Calculated properties

HSE06-D3(BJ)//r2SCAN+rVV10 gives the reaction SiH2Cl2(g) → SiH2Cl* + Cl* (dissociative adsorption) at neighbouring atoms of two dimers in one row (bare Si and bare Si) on H-terminated Si(001)-(2×1) except at the reaction site (2.36 nm² surface cell) (remark: r2SCAN+rVV10 missed its lab check on barriers) an activation barrier (from the adsorbed state) of 0.29 eV, a transition-state energy (relative to the separated reactants) of -0.26 eV, a reverse barrier of 2.48 eV and an overall barrier (largest rise from any state to a later one) of 0.29 eV.